DFT results

Within transition-state theory on r2SCAN+rVV10 (no better than guessing on published processes), the initial uptake of bis(ethylcyclopentadienyl)ruthenium with no inhibitor on bare Cu(111) versus methylated amorphous SiO2 (a model of SiOCH), with 2.8 Si-CH3 and 1.4 OH per nm² (precursor at 10 Pa) (remark: this method missed its lab check on sticking probabilities; first steps on ideal surfaces, not a film's selectivity; one patch of a glass that a learned potential made; the slab may have a lower form; this approach missed its lab check on selectivity; uptake on Cu(111) may be too high; uptake on SiOCH may be too high) is found to have a log10(R_Cu(111)/R_SiOCH) for uptake at 250 °C of 15.8 and a log10(R_Cu(111)/R_SiOCH) for uptake at 350 °C of 12.6.